First-principles data

ScCaAgF6 (#143) by DFT (r2SCAN) -> electron effective mass 0.71 m_e
VKCl6 (#216) by DFT (r2SCAN) (remark: doubtful) -> electron effective mass 1.90 m_e